Computed values

With r2SCAN, we obtain for a (11-20)-oriented slab of Zr2InN (about 10 Å thick (on the ordered crystal's own axes)) an E_vac − E_F of 3.34 eV.
Calculations on NbPd2(010) surface (Immm, no. 71) (7.8 Å film) with TASK yield an E_vac − E_F of 3.80 eV.
Calculations on the (110) surface of ScRhCuAl (F-43m) (13.1 Å film) with SG4 yield an E_vac − E_F of 3.86 eV.
With HSE06, we obtain for ordered InP0.4Sb0.6(010) surface (Immm, no. 71) (11.5 Å film) an E_vac − E_F of 4.40 eV.
Calculations on a (110)-oriented slab of Ti2TaIr (about 9 Å thick, with Rh for the outermost Ir) with LDA yield an E_vac − E_F of 4.47 eV.
With r2SCAN, we obtain for ScZr5Ru4(110) surface (P4/mmm, no. 123) (9.2 Å film) an E_vac − E_F of 3.98 eV.
With HSE06, we obtain for VPdS2(11-20) surface (P-6m2, no. 187) (7.7 Å film) an E_vac − E_F of 4.76 eV.
Calculations on the (001) surface of HfTi4C2N3 (C2/m) (9.7 Å film) with PBEsol yield an E_vac − E_F of 3.81 eV.
Calculations on a (110)-oriented slab of MgNbCo2 (about 9 Å thick) with r2SCAN (remark: doubtful) yield an E_vac − E_F of 4.25 eV.
Calculations on LaAg2Al2(100) surface (P4/nmm, no. 129) (13.2 Å film) with r2SCAN yield an E_vac − E_F of 3.80 eV.
With r2SCAN, we obtain for IrNi2Sb6(11-20) surface (P-31m, no. 162) (9.9 Å film) an E_vac − E_F of 4.72 eV.
Calculations on Sr2RhZn(11-20) surface (R3m, no. 160) (8.6 Å film) with HSE06 yield an E_vac − E_F of 2.64 eV.
With PBEsol, we obtain for a (100)-oriented slab of NiAu5 (about 13 Å thick ({100} on the underlying tetragonal axes), with Zn for the outermost Au) an E_vac − E_F of 4.19 eV.
Calculations on La2AgSi3(11-20) surface (P-6m2, no. 187) (8.4 Å film) with r2SCAN+SOC yield an E_vac − E_F of 3.59 eV.
With PBEsol, we obtain for Pt2AgTe3(0001) surface (P-3m1, no. 164) (15.5 Å film) an E_vac − E_F of 4.64 eV.
Calculations on YRh2Sn(10-10) surface (P6_3/mmc, no. 194) (11.5 Å film) with PBEsol yield an E_vac − E_F of 3.96 eV.
Calculations on HfCuZn(11-20) surface (P-6m2, no. 187) (6.4 Å film) with PBEsol yield an E_vac − E_F of 4.50 eV.
With HSE06, we obtain for the (10-11) surface of In2Au2Sn (P-3m1) (10.1 Å film) an E_vac − E_F of 4.30 eV.
With r2SCAN, we obtain for Sr3Al2Si2(010) surface (Immm, no. 71) (11.9 Å film) an E_vac − E_F of 3.40 eV.
Calculations on Heusler Ni2MnIn(110) surface (8.4 Å film) with PBEsol yield an E_vac − E_F of 4.56 eV.
Calculations on an isolated sheet of CoPtSe4 (P2/m, no. 10) (2 layers) with optPBE-vdW yield an E_vac − E_F of 5.66 eV.
Calculations on Au4InSn2(010) surface (Pbam, no. 55) (5.2 Å film) with PBEsol yield an E_vac − E_F of 4.28 eV.
With PBEsol, we obtain for a (10-10)-oriented slab of CsMo3Te3 (about 9 Å thick, with K for the outermost Cs) (remark: doubtful) an E_vac − E_F of 3.22 eV.
Calculations on a (0001)-oriented slab of Fe2Co3 (about 8 Å thick ({111} on the underlying cubic axes), with Ni for the outermost Co) with N12 yield an E_vac − E_F of 4.10 eV.
Calculations on Rb2WBr6(111) surface (Fm-3m, no. 225) (11.9 Å film) with optB88-vdW yield an E_vac − E_F of 4.41 eV.
With PBEsol, we obtain for AgInHfS3(110) surface (Cmcm, no. 63) (3.5 Å film) an E_vac − E_F of 4.50 eV.
With r2SCAN+SOC, we obtain for La3Bi7(010) surface (Cmmm, no. 65) (13.1 Å film) an E_vac − E_F of 3.58 eV.
With vdW-DF-C09, we obtain for TiPt2Zn2(110) surface (C2/m, no. 12) (9.8 Å film) an E_vac − E_F of 4.55 eV.
With HISS, we obtain for ScPt3Ga3(0001) surface (R-3, no. 148) (11.7 Å film) an E_vac − E_F of 2.91 eV.
Calculations on LiO3(100) surface (Imm2, no. 44) (8.2 Å film) with LDA yield an E_vac − E_F of 5.57 eV.
Calculations on Pd2B(110) surface (Pnnm, no. 58) (6.9 Å film) with HSE06 yield an E_vac − E_F of 4.36 eV.
With HSE06+D3(BJ), we obtain for an isolated sheet of TiSbSe4 (C2/m, no. 12) (3 layers) (remark: doubtful) an E_vac − E_F of 5.65 eV.